Calculations on tetragonal TaMn₂Pt₉ [P4/mmm, No. 123] with r2SCAN yield a quadrupole coupling size (Mn) of 3.46 MHz and a highest NQR line (Mn) of 1.04 MHz.